DFT results

crystal & system & functional & remark & E_seg at the most stable site, relative to a bulk TiSi₂ interstitial site (negative = bound) [eV] \\
\hline
interstitial H atom at the TiN(111)/C54-TiSi₂(001) coincidence interface with N termination on the TiN side & one solute per 1.38 nm² of interface, 7:19 surface-cell match, rotation angle 4.2°, TiN under -3.1% and -3.6% in-plane strain, a shortest, c longest & DFT (PBEsol) & not checked against measurements; an idealized interface, with no sites tried inside the TiN & -0.37 \\